Relaxed structures from a DFT study of an As dangling bond (backed by two Ga and one As) near the interface of Al2O3 on As-terminated GaAs(001)

They can include metastable forms and reference structures, such as a clean host or a free molecule. Learned potentials proposed many of the starting structures, and made any amorphous part.

A reaction's end (Al56As56Ga48H6O79), relaxed in r2SCAN:
245
Lattice="11.3358 0 0 0 11.3358 0 -0.0883 -0.3394 31.3893" pbc="T T T"
As 9.617 3.416 0.035
As 1.079 6.578 0.292
As 7.517 7.256 0.339
As 0.855 0.373 0.36
As 3.592 3.745 0.364
H 0.028 5.507 0.533
As 10.246 10.042 0.571
As 4.865 10.113 0.706
As 6.503 0.586 1.047
Ga 8.541 5.238 1.412
Ga 11.161 2.484 1.631
Ga 5.33 2.783 1.78
Ga 2.634 5.403 1.802
Ga 11.306 8.094 1.826
Ga 5.888 8.153 1.893
Ga 2.737 10.983 1.866
Ga 8.556 10.924 2.209
As 7.066 3.968 3.056
As 9.822 6.649 3.138
As 4.222 6.778 3.127
As 1.295 3.849 3.175
As 4.138 1.137 3.257
As 9.945 1.167 3.349
As 1.419 9.477 3.265
As 7.12 9.483 3.51
Ga 5.634 5.334 4.545
Ga 8.408 2.567 4.629
Ga 11.253 5.282 4.595
Ga 2.719 2.534 4.681
Ga 2.842 8.097 4.673
Ga 0.009 10.965 4.67
Ga 5.599 11.015 4.697
Ga 8.544 7.997 4.758
As 4.215 3.937 6.019
As 1.378 6.678 6.03
As 1.383 1.056 6.1
As 7.04 1.107 6.055
As 9.841 3.927 6.076
As 7.016 6.668 6.098
As 9.929 9.533 6.074
As 4.196 9.57 6.085
Ga 5.612 2.516 7.461
Ga 11.266 2.476 7.473
Ga 2.797 5.311 7.48
Ga 8.441 5.296 7.529
Ga 0.005 8.119 7.472
Ga 5.631 8.154 7.482
Ga 2.798 10.984 7.523
Ga 8.474 10.978 7.451
As 4.229 1.088 8.893
As 9.87 1.054 8.896
As 1.369 3.883 8.884
As 7.023 3.884 8.92
As 4.207 6.745 8.895
As 9.888 6.737 8.884
As 1.385 9.536 8.905
As 7.058 9.571 8.883
Ga 2.797 2.484 10.315
Ga 8.45 2.469 10.321
Ga 5.631 5.342 10.313
Ga 11.284 5.304 10.298
Ga 2.799 8.144 10.337
Ga 8.475 8.147 10.306
Ga 11.285 10.942 10.302
Ga 5.66 11.015 10.304
As 1.379 1.024 11.684
As 4.216 3.937 11.713
As 9.829 3.934 11.718
As 1.372 6.697 11.725
As 7.071 6.731 11.738
As 4.229 9.601 11.697
As 9.858 9.552 11.746
As 7.077 1.058 11.765
Ga 11.241 2.44 13.017
Ga 5.677 2.562 13.11
Ga 11.251 8.076 13.122
Ga 5.672 8.211 13.087
Ga 2.823 10.997 13.146
Ga 2.79 5.306 13.174
Ga 8.437 5.322 13.247
Ga 8.482 10.969 13.225
As 1.346 3.761 14.438
As 9.943 1.085 14.546
As 4.249 1.183 14.484
As 4.277 6.808 14.506
As 1.372 9.485 14.466
As 7.025 9.534 14.622
As 7.025 3.885 14.686
As 9.896 6.719 14.671
Ga 11.218 5.028 15.911
Ga 2.822 8.175 15.93
Ga 0.103 10.969 15.906
Ga 5.653 11.132 15.906
Ga 2.789 2.489 15.989
Ga 5.478 5.307 16.027
Ga 8.524 2.426 16.082
Ga 8.528 8.217 16.126
As 1.909 6.058 17.015
As 9.568 10.141 17.143
As 3.699 10.197 17.156
As 1.845 0.608 17.395
As 3.691 4.336 17.437
As 7.033 1.022 17.541
As 10.117 3.582 17.503
As 7.042 6.686 17.502
H 5.936 2.11 17.711
H 1.418 6.277 18.433
Al 8.696 5.211 18.583
Al 10.044 9.846 19.41
Al 4.254 10.266 19.503
O 9.741 6.119 19.673
Al 6.404 7.4 19.722
O 10.912 8.333 19.948
O 5.08 8.738 20.018
O 5.32 0.294 20.091
O 8.188 4.347 20.148
O 8.416 10.14 20.12
O 2.738 1.997 20.247
O 2.251 7.504 20.217
O 2.585 10.318 20.167
Al 7.275 0.13 20.297
Al 1.488 0.577 20.391
O 5.485 3.256 20.414
O 5.138 6.264 20.446
Al 1.204 9.079 20.381
O 0.072 10.658 20.397
O 8.259 1.609 20.559
Al 4.451 1.802 20.567
O 0.268 1.97 20.594
O 0.363 4.64 20.602
Al 3.953 7.559 20.706
Al 7.249 3.076 20.813
O 2.852 4.695 20.784
Al 1.556 5.923 20.761
O 7.755 7.751 20.789
Al 1.546 3.278 20.916
Al 9.896 4.763 20.908
Al 9.603 7.426 20.904
Al 4.6 4.706 21.127
Al 9.994 1.667 21.275
Al 7.883 9.24 21.866
O 9.703 3.277 22.055
O 9.62 8.904 22.14
O 7.215 10.924 22.122
O 9.748 6.063 22.154
O 1.081 9.059 22.156
O 1.788 0.623 22.26
O 4.411 1.703 22.337
O 3.773 7.717 22.441
Al 10.95 10.122 22.375
O 10.155 0.402 22.481
O 1.335 6.376 22.485
O 7.015 2.917 22.591
O 4.851 4.548 22.843
O 1.51 3.457 22.857
O 4.164 10.245 22.919
Al 3.417 0.387 23.003
Al 2.078 7.916 23.017
O 6.69 8.525 23.169
Al 4.947 8.81 23.267
Al 5.459 2.596 23.45
Al 8.58 3.07 23.41
Al 1.371 1.813 23.538
Al 1.324 5.065 23.674
Al 7.521 0.229 23.758
Al 9.542 5.95 23.876
O 8.652 1.553 24.218
O 11.226 10.333 24.173
O 6.024 0.95 24.372
O 8.502 4.524 24.355
Al 10.073 0.418 24.499
O 2.755 1.134 24.474
O -0.026 1.844 24.547
O 8.763 7.399 24.454
Al 4.603 5.064 24.576
O 11.109 5.376 24.617
O 2.764 5.617 24.576
O 8.668 10.417 24.555
O 2.057 8.482 24.674
Al 6.739 7.676 24.826
O 4.945 3.328 24.938
O 4.927 8.247 24.939
O 6.285 5.942 25.018
Al 9.118 8.895 25.346
Al 0.779 9.528 25.407
Al 7.509 4.906 25.823
Al 3.484 9.021 25.811
O 4.267 10.61 25.931
Al 5.63 0.38 26.018
Al 2.873 0.564 26.169
Al 0.009 2.018 26.326
O 7.579 8.514 26.273
O 10.724 8.758 26.303
O 10.384 0.514 26.419
Al 10.826 5.127 26.438
Al 2.729 6.044 26.365
O 1.934 10.358 26.379
O 4.134 5.033 26.49
O 9.006 5.629 26.601
Al 4.727 3.384 26.716
O 4.454 1.534 26.83
O 1.727 1.919 26.762
O 10.619 3.477 26.928
O 6.558 3.847 26.934
O 1.127 5.626 26.946
O 7 0.108 26.96
O 3.167 7.688 26.965
Al 7.732 8.381 28.004
Al 11.091 8.668 28.135
Al 10.407 0.291 28.175
Al 8.847 5.641 28.383
Al 1.743 2.373 28.52
O 3.72 3.136 28.459
O 7.435 6.709 28.496
O 0.238 10.32 28.627
Al 6.952 0.191 28.699
O 11.222 1.769 28.673
Al 6.815 3.578 28.7
O 10.551 5.501 28.691
O 1.037 7.614 28.692
O 9.394 8.609 28.671
Al 4.435 1.375 28.751
Al 2.969 7.704 28.762
O 5.146 -0.264 28.91
O 8.876 -0.031 28.909
O 8.494 3.998 28.856
Al 1.041 5.735 28.881
O 2.629 0.863 28.985
O 6.213 1.964 28.963
Al 10.548 3.517 29.027
O 1.06 3.893 29.13
O 2.895 5.897 29.069
O 7.05 9.478 29.213
O 4.854 7.745 29.28
O 5.658 4.844 29.374
O 2.994 9.416 29.372
Al 1.779 10.713 29.514
Al 3.897 4.504 29.625
Al 6.117 6.541 29.739
Al 4.868 9.514 29.666
Al 8.707 9.853 29.963
O 7.383 0.196 30.745
H 4.6 0.916 30.661
H 4.123 1.506 30.79
H 8.006 0.965 30.868

A reaction's end (Al56As56Ga48H6O79), relaxed in r2SCAN:
245
Lattice="11.3358 0 0 0 11.3358 0 -0.0883 -0.3394 31.3893" pbc="T T T"
As 9.914 3.713 0.146
As 3.586 3.58 0.292
As 1.244 6.689 0.294
As 7.492 7.264 0.333
As 0.86 0.413 0.391
H 0.159 5.611 0.385
As 10.299 10.045 0.561
As 4.829 10.149 0.759
As 6.515 0.595 0.927
Ga 8.671 5.377 1.546
Ga 11.24 2.513 1.707
Ga 2.699 5.324 1.731
Ga 5.324 2.687 1.779
Ga 0.06 8.116 1.843
Ga 5.882 8.177 1.905
Ga 2.742 11.035 1.912
Ga 8.551 10.967 2.079
As 7.072 3.983 3.023
As 4.234 6.76 3.103
As 1.342 3.888 3.215
As 9.886 6.757 3.209
As 4.104 1.179 3.325
As 9.92 1.179 3.312
As 1.435 9.524 3.299
As 7.135 9.559 3.462
Ga 5.659 5.348 4.529
Ga 8.404 2.593 4.606
Ga 11.283 5.311 4.622
Ga 2.721 2.571 4.738
Ga 2.865 8.099 4.658
Ga -0.008 11.006 4.67
Ga 5.602 11.055 4.689
Ga 8.537 8.097 4.769
As 4.241 3.974 6.038
As 1.4 6.709 6.046
As 1.366 1.083 6.117
As 7.049 1.135 6.055
As 9.846 3.943 6.065
As 7.03 6.706 6.078
As 4.213 9.585 6.072
As 9.937 9.584 6.1
Ga 5.626 2.541 7.467
Ga 11.261 2.502 7.487
Ga 2.816 5.338 7.494
Ga 8.451 5.326 7.512
Ga 0.014 8.147 7.479
Ga 5.64 8.174 7.479
Ga 2.801 10.998 7.51
Ga 8.474 11.018 7.467
As 4.234 1.104 8.885
As 9.87 1.084 8.914
As 1.376 3.907 8.886
As 7.038 3.914 8.918
As 4.22 6.773 8.905
As 9.895 6.757 8.881
As 1.395 9.56 8.909
As 7.063 9.592 8.884
Ga 2.802 2.499 10.311
Ga 8.452 2.499 10.332
Ga 11.29 5.325 10.3
Ga 5.64 5.361 10.315
Ga 2.805 8.166 10.343
Ga 8.48 8.165 10.303
Ga 5.661 11.033 10.303
Ga 11.29 10.964 10.305
As 1.385 1.042 11.686
As 4.222 3.951 11.71
As 9.836 3.956 11.726
As 1.377 6.714 11.727
As 7.079 6.749 11.74
As 4.235 9.621 11.702
As 9.863 9.567 11.744
As 7.077 1.076 11.765
Ga 11.246 2.455 13.02
Ga 5.678 2.575 13.112
Ga 11.253 8.091 13.122
Ga 5.676 8.225 13.088
Ga 2.826 11.014 13.149
Ga 2.795 5.318 13.172
Ga 8.484 10.983 13.221
Ga 8.441 5.338 13.251
As 1.353 3.772 14.439
As 9.946 1.094 14.544
As 4.251 1.197 14.489
As 4.283 6.818 14.505
As 1.376 9.498 14.463
As 7.029 9.545 14.622
As 7.028 3.895 14.688
As 9.899 6.733 14.674
Ga 11.221 5.037 15.907
Ga 2.824 8.183 15.924
Ga 0.106 10.978 15.905
Ga 5.654 11.14 15.905
Ga 2.79 2.5 15.997
Ga 5.48 5.314 16.028
Ga 8.527 2.432 16.081
Ga 8.53 8.228 16.128
As 1.908 6.07 17.011
As 9.573 10.149 17.144
As 3.701 10.201 17.154
As 1.846 0.611 17.398
As 3.691 4.351 17.442
As 7.034 1.025 17.541
As 10.127 3.582 17.496
As 7.048 6.683 17.502
H 5.936 2.111 17.716
H 1.416 6.298 18.425
Al 8.701 5.202 18.579
Al 10.043 9.828 19.407
Al 4.25 10.245 19.502
O 9.744 6.102 19.676
Al 6.403 7.377 19.724
O 10.911 8.316 19.946
O 5.074 8.714 20.014
O 5.316 0.274 20.089
O 8.187 4.328 20.139
O 8.412 10.116 20.11
O 2.247 7.482 20.224
O 2.58 10.298 20.165
Al 7.274 0.111 20.282
O 2.733 1.979 20.25
Al 1.483 0.56 20.388
O 5.48 3.235 20.409
Al 1.2 9.061 20.383
O 0.067 10.641 20.402
O 8.261 1.589 20.544
O 5.14 6.238 20.459
Al 4.446 1.781 20.568
O 0.263 1.953 20.591
O 0.36 4.621 20.606
Al 3.951 7.533 20.704
Al 7.248 3.054 20.795
O 2.848 4.675 20.797
Al 1.552 5.902 20.77
O 7.756 7.729 20.786
Al 1.539 3.258 20.922
Al 9.892 4.745 20.909
Al 9.604 7.408 20.907
Al 4.596 4.678 21.134
Al 9.988 1.651 21.268
Al 7.883 9.222 21.854
O 9.698 3.257 22.055
O 9.62 8.892 22.136
O 7.212 10.903 22.107
O 9.737 6.04 22.157
O 1.075 9.043 22.159
O 1.778 0.603 22.261
O 4.4 1.69 22.339
O 3.774 7.699 22.438
Al 10.947 10.117 22.371
O 10.145 0.394 22.48
O 1.333 6.359 22.493
O 7.015 2.89 22.57
O 1.488 3.433 22.866
O 4.838 4.489 22.854
O 4.154 10.227 22.92
Al 3.409 0.374 23.007
Al 2.08 7.901 23.009
O 6.692 8.508 23.156
Al 4.951 8.796 23.255
Al 5.461 2.593 23.436
Al 8.569 3.045 23.405
Al 1.345 1.787 23.541
Al 7.513 0.201 23.742
Al 1.321 5.048 23.684
Al 9.523 5.913 23.88
O 8.633 1.53 24.22
O 11.225 10.337 24.171
O 6.005 0.908 24.337
O 8.486 4.487 24.364
O 8.75 7.377 24.433
Al 10.05 0.399 24.512
O 2.737 1.125 24.476
O 8.669 10.394 24.541
O -0.037 1.8 24.577
Al 4.624 5.028 24.593
O 11.098 5.357 24.613
O 2.775 5.591 24.572
O 2.069 8.48 24.665
Al 6.752 7.638 24.809
O 4.94 8.22 24.925
O 5.077 3.316 24.97
O 6.291 5.911 25.023
Al 9.114 8.868 25.326
Al 0.783 9.518 25.387
Al 3.501 8.969 25.788
Al 7.489 4.848 25.853
O 4.216 10.577 25.904
Al 5.589 0.331 25.961
Al 2.837 0.537 26.164
O 7.583 8.481 26.259
O 10.726 8.744 26.267
Al -0.016 1.991 26.35
Al 10.817 5.125 26.435
Al 2.75 6.01 26.365
O 1.878 10.355 26.409
O 10.301 0.526 26.483
O 4.149 4.995 26.473
O 8.989 5.615 26.582
O 4.442 1.493 26.799
O 1.697 1.866 26.806
Al 4.811 3.374 26.756
O 6.963 -0.062 26.866
O 10.633 3.473 26.928
O 1.133 5.616 26.91
O 3.18 7.665 26.957
O 6.594 3.844 27.056
Al 7.723 8.387 27.987
Al 11.112 8.695 28.081
Al 10.319 0.338 28.253
O 3.753 3.118 28.429
Al 8.832 5.623 28.356
Al 1.734 2.367 28.547
O 7.44 6.724 28.512
Al 6.914 0.083 28.579
O 10.555 5.535 28.63
O 1.029 7.618 28.639
O 9.414 8.612 28.607
Al 4.435 1.35 28.694
O 11.183 1.79 28.733
O 0.169 10.352 28.663
O 6.226 1.835 28.836
O 8.577 3.96 28.836
Al 1.041 5.739 28.815
Al 2.936 7.704 28.751
Al 6.847 3.509 28.925
O 5.106 -0.298 28.956
Al 10.534 3.553 29
O 2.884 5.889 29.018
O 8.787 0.034 29.081
O 2.645 0.879 29.058
O 1.063 3.911 29.101
O 7.126 9.527 29.218
O 5.598 4.907 29.331
O 4.816 7.797 29.297
O 2.896 9.417 29.39
Al 3.875 4.491 29.603
Al 1.722 10.75 29.551
Al 6.079 6.574 29.718
Al 4.697 9.538 29.758
Al 8.814 9.756 29.927
O 6.902 3.289 30.837
H 6.765 0.428 30.851
H 7.848 3.044 31.176
H 6.661 4.103 31.311

A reaction's end (Al56As56Ga48H6O79), relaxed in r2SCAN:
245
Lattice="11.3358 0 0 0 11.3358 0 -0.0883 -0.3394 31.3893" pbc="T T T"
As 1.627 7.021 0.125
As 10.244 4.129 0.21
As 3.533 3.581 0.257
H 11.298 5.232 0.341
As 7.497 7.338 0.336
As 0.828 0.379 0.379
As 10.23 10.01 0.566
As 4.768 10.076 0.736
As 6.4 0.533 1.057
Ga 2.692 5.441 1.611
Ga 8.54 5.437 1.567
Ga 0.006 2.528 1.726
Ga 5.307 2.754 1.677
Ga 0.151 8.062 1.692
Ga 5.857 8.171 1.922
Ga 2.714 10.985 1.892
Ga 8.544 10.911 2.2
As 7.063 3.96 2.99
As 4.253 6.732 3.108
As 9.95 6.744 3.142
As 4.17 1.136 3.249
As 1.432 3.93 3.18
As 9.944 1.201 3.294
As 1.415 9.488 3.278
As 7.135 9.486 3.52
Ga 5.685 5.353 4.53
Ga 8.429 2.597 4.596
Ga 11.312 5.298 4.589
Ga 2.878 8.097 4.633
Ga 0.036 11.006 4.646
Ga 2.81 2.579 4.687
Ga 5.629 11.028 4.702
Ga 8.619 8.05 4.755
As 7.074 1.134 6.041
As 9.876 3.944 6.048
As 4.286 3.968 6.035
As 1.419 6.702 6.026
As 1.423 1.097 6.069
As 7.086 6.686 6.071
As 4.224 9.569 6.067
As 9.968 9.592 6.081
Ga 5.658 2.532 7.468
Ga 11.302 2.497 7.455
Ga 2.836 5.334 7.476
Ga 8.486 5.313 7.517
Ga 0.041 8.148 7.461
Ga 5.676 8.163 7.458
Ga 2.824 10.999 7.495
Ga 8.501 11.012 7.454
As 4.257 1.099 8.877
As 9.906 1.082 8.89
As 1.401 3.904 8.872
As 7.068 3.905 8.917
As 4.249 6.765 8.885
As 9.925 6.759 8.872
As 1.418 9.56 8.896
As 7.086 9.588 8.87
Ga 2.824 2.495 10.302
Ga 8.486 2.489 10.322
Ga -0.019 5.323 10.29
Ga 5.663 5.356 10.307
Ga 2.833 8.163 10.326
Ga 8.503 8.163 10.293
Ga -0.023 10.96 10.295
Ga 5.683 11.026 10.294
As 1.405 1.041 11.677
As 4.242 3.948 11.702
As 9.861 3.954 11.717
As 1.402 6.715 11.715
As 7.101 6.747 11.73
As 4.256 9.617 11.694
As 9.883 9.566 11.736
As 7.103 1.071 11.754
Ga 11.266 2.452 13.015
Ga 5.699 2.571 13.103
Ga 11.273 8.089 13.114
Ga 5.697 8.223 13.081
Ga 2.844 11.011 13.141
Ga 2.814 5.317 13.165
Ga 8.461 5.337 13.243
Ga 8.503 10.98 13.217
As 1.367 3.774 14.434
As 9.962 1.094 14.541
As 4.269 1.195 14.48
As 4.301 6.819 14.496
As 1.391 9.498 14.458
As 7.044 9.546 14.619
As 7.045 3.896 14.679
As 9.915 6.734 14.669
Ga 11.235 5.039 15.906
Ga 2.84 8.183 15.917
Ga 0.12 10.978 15.903
Ga 5.667 11.141 15.904
Ga 2.806 2.5 15.988
Ga 5.494 5.315 16.021
Ga 8.539 2.433 16.078
Ga 8.542 8.228 16.128
As 1.926 6.071 17.004
As 9.585 10.151 17.145
As 3.711 10.203 17.153
As 1.859 0.616 17.392
As 3.706 4.349 17.435
As 7.042 1.032 17.541
As 10.13 3.591 17.497
As 7.047 6.691 17.503
H 5.945 2.12 17.706
H 1.446 6.312 18.419
Al 8.693 5.204 18.581
Al 10.033 9.838 19.415
Al 4.239 10.253 19.506
O 9.731 6.108 19.68
Al 6.386 7.386 19.726
O 10.895 8.324 19.956
O 5.06 8.723 20.021
O 5.308 0.283 20.092
O 8.179 4.329 20.141
O 8.401 10.126 20.119
O 2.231 7.484 20.237
O 2.569 10.302 20.17
Al 7.262 0.117 20.298
O 2.722 1.983 20.26
Al 1.475 0.564 20.408
O 5.469 3.244 20.422
Al 1.188 9.065 20.393
O 0.059 10.647 20.41
O 5.124 6.25 20.46
O 8.247 1.594 20.565
Al 4.437 1.788 20.575
O 0.254 1.957 20.609
O 0.351 4.628 20.617
Al 3.936 7.545 20.718
Al 7.236 3.063 20.81
O 2.838 4.68 20.801
Al 1.543 5.907 20.797
O 7.738 7.737 20.793
Al 1.531 3.266 20.934
Al 9.882 4.75 20.912
Al 9.586 7.415 20.909
Al 4.585 4.691 21.141
Al 9.978 1.652 21.284
Al 7.863 9.224 21.869
O 9.685 3.263 22.061
O 9.599 8.891 22.147
O 7.196 10.909 22.121
O 9.731 6.048 22.157
O 1.062 9.043 22.169
O 1.773 0.609 22.275
O 4.393 1.69 22.345
Al 10.931 10.108 22.385
O 10.136 0.388 22.491
O 1.327 6.358 22.52
O 3.754 7.706 22.453
O 6.997 2.903 22.59
O 1.49 3.445 22.88
O 4.826 4.522 22.86
O 4.152 10.236 22.922
Al 3.403 0.377 23.021
Al 2.062 7.906 23.037
O 6.669 8.51 23.171
Al 4.927 8.8 23.279
Al 5.436 2.603 23.445
Al 8.559 3.052 23.411
Al 1.349 1.799 23.55
Al 1.316 5.053 23.718
Al 7.494 0.213 23.757
Al 9.524 5.926 23.877
O 8.626 1.536 24.222
O 11.199 10.317 24.186
O 5.998 0.924 24.379
O 8.482 4.502 24.36
Al 10.042 0.397 24.508
O 2.732 1.125 24.491
O 8.747 7.375 24.454
O -0.049 1.818 24.563
Al 4.574 5.05 24.603
O 11.08 5.352 24.63
O 2.745 5.596 24.633
O 8.639 10.402 24.561
O 2.043 8.482 24.69
Al 6.718 7.647 24.819
O 4.91 8.222 24.946
O 4.94 3.308 24.95
O 6.269 5.917 25.016
Al 9.095 8.875 25.341
Al 0.756 9.514 25.421
Al 7.482 4.877 25.825
Al 3.468 8.975 25.836
O 4.228 10.576 25.939
Al 5.592 0.346 26.017
Al 2.839 0.533 26.177
Al -0.026 1.99 26.334
O 7.552 8.486 26.258
O 10.688 8.752 26.305
O 10.328 0.508 26.446
O 1.883 10.357 26.407
O 4.161 5.019 26.497
Al 10.799 5.118 26.45
Al 2.73 6.007 26.473
O 8.965 5.588 26.622
Al 4.716 3.359 26.722
O 4.426 1.499 26.836
O 1.68 1.867 26.807
O 10.593 3.457 26.943
O 6.931 0.073 27
O 6.556 3.815 26.959
O 1.091 5.598 26.952
O 3.15 7.679 27.01
Al 7.69 8.332 27.981
Al 11.051 8.665 28.136
Al 10.343 0.274 28.206
O 3.717 3.13 28.409
Al 8.805 5.601 28.402
O 7.391 6.666 28.505
Al 1.705 2.35 28.551
Al 6.883 0.127 28.737
O 11.141 1.76 28.731
Al 6.792 3.555 28.724
O 10.516 5.48 28.679
O 0.988 7.6 28.659
O 9.348 8.569 28.662
O 0.193 10.318 28.651
Al 4.405 1.386 28.752
Al 2.907 7.685 28.837
O 8.818 -0.076 28.95
O 8.491 3.94 28.922
Al 1.009 5.727 28.914
O 2.885 5.833 28.921
O 5.08 -0.238 29.026
O 6.178 1.949 29.02
Al 10.532 3.524 28.95
O 2.618 0.888 29.074
O 1.033 3.876 29.117
O 6.98 9.424 29.164
O 4.794 7.724 29.335
O 2.952 9.436 29.34
O 5.644 4.827 29.409
Al 1.744 10.717 29.536
Al 3.872 4.478 29.59
Al 4.784 9.501 29.695
Al 6.075 6.537 29.762
Al 8.633 9.763 29.969
O 7.256 0.024 30.73
H 7.955 0.69 30.855
H 9.216 1.62 31.233
H 9.433 0.915 31.382

A reaction's end (Al56As56Ga48H6O79), relaxed in r2SCAN:
245
Lattice="11.3358 0 0 0 11.3358 0 -0.0883 -0.3394 31.3893" pbc="T T T"
As 9.891 3.672 0.142
As 3.68 3.568 0.298
As 1.232 6.645 0.297
As 7.522 7.336 0.306
As 0.865 0.407 0.389
H 0.158 5.563 0.429
As 10.314 10.031 0.555
As 4.833 10.156 0.753
As 6.532 0.587 0.943
Ga 8.639 5.388 1.47
Ga 11.247 2.513 1.704
Ga 2.739 5.316 1.723
Ga 0.063 8.095 1.845
Ga 5.337 2.638 1.898
Ga 5.904 8.194 1.895
Ga 2.741 11.02 1.899
Ga 8.577 10.954 2.079
As 7.09 3.995 3.03
As 4.257 6.766 3.094
As 1.363 3.885 3.202
As 9.871 6.735 3.188
As 9.933 1.178 3.312
As 1.44 9.513 3.295
As 4.081 1.142 3.361
As 7.148 9.562 3.467
Ga 5.668 5.35 4.533
Ga 8.421 2.598 4.607
Ga 11.29 5.311 4.601
Ga 2.877 8.095 4.653
Ga 0 11 4.668
Ga 5.619 11.043 4.709
Ga 2.715 2.573 4.752
Ga 8.55 8.087 4.761
As 4.248 3.973 6.038
As 1.407 6.705 6.037
As 1.367 1.077 6.123
As 7.061 1.14 6.056
As 9.864 3.944 6.062
As 7.039 6.706 6.079
As 4.22 9.576 6.078
As 9.943 9.578 6.096
Ga 5.634 2.541 7.469
Ga 11.265 2.499 7.491
Ga 2.819 5.337 7.492
Ga 8.462 5.324 7.508
Ga 0.023 8.143 7.474
Ga 5.648 8.169 7.484
Ga 2.808 10.994 7.513
Ga 8.482 11.015 7.465
As 4.24 1.103 8.885
As 9.875 1.081 8.915
As 1.383 3.905 8.887
As 7.046 3.914 8.916
As 4.224 6.769 8.905
As 9.904 6.755 8.879
As 1.399 9.556 8.909
As 7.07 9.591 8.884
Ga 2.808 2.497 10.311
Ga 8.456 2.496 10.332
Ga 11.295 5.323 10.3
Ga 5.646 5.358 10.314
Ga 2.81 8.164 10.344
Ga 8.486 8.163 10.302
Ga 5.667 11.031 10.303
Ga 11.295 10.96 10.305
As 1.39 1.04 11.685
As 4.228 3.949 11.71
As 9.84 3.954 11.725
As 1.382 6.712 11.727
As 7.084 6.747 11.739
As 4.239 9.619 11.701
As 9.867 9.565 11.744
As 7.081 1.074 11.766
Ga 11.249 2.452 13.019
Ga 5.681 2.573 13.113
Ga 11.257 8.088 13.122
Ga 5.68 8.223 13.086
Ga 2.83 11.012 13.148
Ga 2.799 5.316 13.171
Ga 8.487 10.981 13.221
Ga 8.445 5.336 13.251
As 1.355 3.771 14.438
As 9.949 1.093 14.543
As 4.254 1.195 14.489
As 4.287 6.816 14.503
As 1.379 9.496 14.463
As 7.032 9.544 14.622
As 7.031 3.894 14.687
As 9.902 6.732 14.674
Ga 11.223 5.035 15.907
Ga 2.827 8.181 15.923
Ga 0.108 10.976 15.904
Ga 5.656 11.138 15.905
Ga 2.792 2.498 15.995
Ga 5.482 5.313 16.027
Ga 8.529 2.43 16.081
Ga 8.532 8.226 16.128
As 1.911 6.067 17.009
As 9.575 10.148 17.143
As 3.702 10.199 17.154
As 1.848 0.61 17.395
As 3.694 4.348 17.44
As 7.034 1.025 17.541
As 10.127 3.582 17.496
As 7.047 6.684 17.501
H 5.937 2.112 17.713
H 1.421 6.298 18.424
Al 8.699 5.201 18.578
Al 10.039 9.829 19.407
Al 4.246 10.247 19.502
O 9.74 6.103 19.676
Al 6.398 7.378 19.723
O 10.906 8.316 19.946
O 5.071 8.716 20.014
O 5.312 0.276 20.088
O 8.185 4.328 20.137
O 8.407 10.117 20.108
O 2.242 7.483 20.223
O 2.576 10.299 20.165
Al 7.27 0.112 20.283
O 2.728 1.978 20.25
Al 1.479 0.56 20.392
O 5.476 3.236 20.408
Al 1.196 9.062 20.383
O 0.063 10.642 20.401
O 8.257 1.589 20.546
O 5.135 6.24 20.456
Al 4.442 1.782 20.567
O 0.258 1.952 20.591
O 0.356 4.621 20.605
Al 3.946 7.535 20.703
Al 7.244 3.055 20.796
O 2.843 4.674 20.796
Al 1.548 5.902 20.768
O 7.751 7.729 20.786
Al 1.534 3.257 20.923
Al 9.888 4.745 20.909
Al 9.599 7.409 20.906
Al 4.591 4.68 21.132
Al 9.983 1.651 21.27
Al 7.877 9.222 21.855
O 9.694 3.258 22.055
O 9.614 8.892 22.135
O 7.207 10.904 22.106
O 9.733 6.042 22.156
O 1.069 9.044 22.159
O 1.772 0.604 22.263
O 4.395 1.692 22.337
O 3.768 7.7 22.437
Al 10.941 10.116 22.373
O 10.142 0.393 22.481
O 1.329 6.359 22.49
O 7.01 2.894 22.571
O 1.482 3.432 22.867
O 4.834 4.494 22.852
O 4.148 10.23 22.92
Al 3.404 0.377 23.006
Al 2.074 7.9 23.009
O 6.684 8.509 23.156
Al 4.944 8.798 23.256
Al 5.456 2.596 23.435
Al 8.565 3.048 23.406
Al 1.338 1.786 23.545
Al 7.508 0.204 23.741
Al 1.317 5.048 23.681
Al 9.52 5.918 23.879
O 8.628 1.532 24.219
O 11.215 10.332 24.175
O 6.001 0.913 24.337
O 8.484 4.491 24.362
O 8.746 7.381 24.434
Al 10.043 0.398 24.516
O 2.734 1.125 24.476
O 8.66 10.395 24.542
O -0.043 1.794 24.584
Al 4.617 5.032 24.591
O 11.096 5.36 24.61
O 2.768 5.593 24.57
O 2.06 8.476 24.665
Al 6.744 7.642 24.81
O 4.931 8.224 24.927
O 5.063 3.318 24.966
O 6.287 5.915 25.022
Al 9.109 8.87 25.328
Al 0.776 9.513 25.39
Al 3.49 8.977 25.791
Al 7.49 4.856 25.851
O 4.219 10.581 25.909
Al 5.588 0.34 25.964
Al 2.835 0.537 26.163
O 7.574 8.486 26.258
O 10.719 8.743 26.273
Al -0.025 1.983 26.361
Al 10.818 5.124 26.429
Al 2.742 6.015 26.363
O 1.884 10.347 26.404
O 10.289 0.52 26.488
O 4.141 4.999 26.472
O 8.995 5.62 26.58
O 4.437 1.5 26.801
O 1.691 1.86 26.803
Al 4.805 3.378 26.752
O 6.963 -0.039 26.871
O 10.635 3.476 26.924
O 1.127 5.621 26.916
O 6.593 3.844 27.042
O 3.172 7.668 26.958
Al 7.713 8.385 27.986
Al 11.102 8.694 28.09
Al 10.305 0.331 28.261
O 3.726 3.121 28.426
Al 8.835 5.624 28.355
Al 1.732 2.371 28.54
O 7.438 6.719 28.505
Al 6.908 0.096 28.584
O 10.552 5.535 28.648
O 1.024 7.623 28.649
O 9.401 8.614 28.611
Al 4.424 1.357 28.696
O 11.175 1.788 28.722
O 0.166 10.352 28.663
O 6.206 1.855 28.848
O 8.582 3.954 28.818
Al 1.032 5.741 28.829
Al 2.934 7.707 28.751
Al 6.848 3.53 28.91
O 5.103 -0.286 28.959
Al 10.526 3.549 29.004
O 2.874 5.894 29.028
O 8.774 0.023 29.097
O 2.638 0.881 29.058
O 1.058 3.907 29.108
O 7.103 9.525 29.213
O 5.575 4.923 29.286
O 4.813 7.795 29.295
O 2.901 9.421 29.389
Al 1.721 10.749 29.548
Al 3.871 4.499 29.585
Al 6.079 6.57 29.718
Al 4.71 9.538 29.748
Al 8.787 9.737 29.945
O 6.948 3.448 30.788
H 6.74 0.491 30.867
H 7.762 3.037 31.237
H 6.121 3.39 31.309
